[DFT (PBEsol)] alpha-cristobalite SiO2 (101) surface carrying 4.9 × 10¹⁴ single silanols/cm², band of the Si-O stretch of OH bonded to Si (one mode per cell) at the reacting site after the step La-O-H* + Hf(NMe2)4 → La-O-Hf(NMe2)3* + HNMe2 (earlier: LaCp3 binds at O-H and loses Cp as CpH, then H2O replaces the grafted group's Cp with OH, releasing CpH (twice)), cell area 1.6 nm² (remark: not checked against measurements; another conformer than in r2SCAN+rVV10; other bonds also changed, which the equation doesn't show; the product may have lower forms): surface-normal component of the infrared intensity per cell = 13 km/mol